At the r²SCAN+D3(BJ) level, Cu2BrCl3 (space group Pm) shows a volume of 22.2 Å³ per atom.
At the MACE-MPA-0 (machine-learned potential) level, HfTiV2O8 (space group Cmmm) shows a volume of 11.1 Å³ per atom.
At the PET-OMat-S (machine-learned potential) level, TmPtP (space group P-6m2) shows a volume of 18.6 Å³ per atom.
According to EAM (force field), Pt3AuPd2Cu6 (space group I4mm) (remark: doubtful: it relaxed to a cell whose proportions differ from the given one's by over 8%) has a volume of 13.2 Å³ per atom.
According to DFT (PBEsol), ScCo4Sn2Ge4 (space group I-42m) has a volume of 15.7 Å³ per atom.
According to DFT (PBEsol), SrTeH2F4 (space group P-1) has a volume of 21.7 Å³ per atom.
At the rVV10 level, AsP3Te6 (space group Cm) shows a volume of 28.5 Å³ per atom.
At the DFT (PBEsol) level, UPdAu4 (space group F-43m) shows a volume of 18.4 Å³ per atom.